Calculations on interstitial Zr in monoclinic ZrO2 (space group P21/c) (charge -1, spin 1/2, about C1 symmetry, nucleus: Zr with 7 O at 2.04 to 2.29 Å, 3.37 Å from the atom with the most spin) with r²SCAN on HSE06 geometries (remark: hardly checked against measurements for such a metal; the orbital term is left out, and may be large; the isotropic part lacks core polarization; in a test radical the isotropic part was over 25% off the all-electron value) yield a ⁹¹Zr dipolar hyperfine term T (A∥ = a$_{iso}$ + 2T) of -0.33 MHz.